First-principles data

amorphous HfO2 surface at a coverage of 6.7 OH per nm², surface O atom (bonded to 3 Hf, and to S of the adsorbate; 2.5 Å below the adsorbate-free surface's top heavy atom) beside intact adsorbed SO2, 0.84 nm⁻² coverage; r²SCAN+rVV10 (remark: one small patch, and a learned potential made the glass); shortest bond length O-Hf 2.31 Å; longest bond length O-Hf 2.48 Å; bond length O-S (to the adsorbate) 1.68 Å